Computed values

Rb2AuCd in R3m, no. 160 by r2SCAN+rVV10 -> bulk modulus 9 GPa
Cu2MgSn3S8 in R-3m, no. 166 by r2SCAN+rVV10 -> bulk modulus 79 GPa
Hf2TiC2 in C2/m, no. 12 by r2SCAN+rVV10 -> bulk modulus 191 GPa
CuSnAsTe in R3m, no. 160 by r2SCAN+rVV10 -> bulk modulus 60 GPa
indium monoantimonide by DFT (r2SCAN) -> bulk modulus 43 GPa [experiment: bulk modulus = 47 GPa (zincblende)]
Cu2CdSiTe2Se2 in C2, no. 5 by r2SCAN+rVV10 -> bulk modulus 63 GPa
Cs3IO5 in Cmcm, no. 63 by DFT (r2SCAN) -> bulk modulus 29 GPa
ZrMnSb in P4/nmm, no. 129 by DFT (r2SCAN) -> bulk modulus 102 GPa
silver metasilicate in P212121, no. 19 by DFT (r2SCAN) -> bulk modulus 98 GPa
baddeleyite-type tantalum oxide nitride by r2SCAN+rVV10 -> bulk modulus 299 GPa
BaCo2Si2 in I4/mmm, no. 139 by DFT (r2SCAN) -> bulk modulus 78 GPa
Cr2SnTeO8 in Cmmm, no. 65 by r2SCAN+U -> bulk modulus 215 GPa